Calculated properties

| compound | system | functional | remark | log10 of the forward rate coefficient in s⁻¹ at 200 °C | log10 of the forward rate coefficient in s⁻¹ at 300 °C | log10 of the forward rate coefficient in s⁻¹ at 400 °C | 300 °C reverse rate constant per site at unit coverages, log10(k/s⁻¹) |
|---|---|---|---|---|---|---|---|
| detachment of a C atom from a C6* chain to give CCCCC* + C* on NbSi$_2$(10$\bar{1}$2) with Si termination | chain-C6: a chain of bare carbon atoms | harmonic transition-state theory on r2SCAN+rVV10//rev-vdW-DF2 | the same calculation in rev-vdW-DF2 missed its lab check on barriers; the surface itself rearranges | -7.9 | -4.1 | -1.4 | 1.0 |